Calculated properties

## CaMgSbI, ultrathin sheet, bilayer, one layer rotated by 180°, I directly above I
DFT (LDA) results
electron affinity: 3.95 eV

## ordered NaSr0.5Ca0.5Sb in P-4m2, 1:1 superlattice
PET-MAD-S 1.6 (machine-learned potential) results
formation enthalpy: -0.97 eV/atom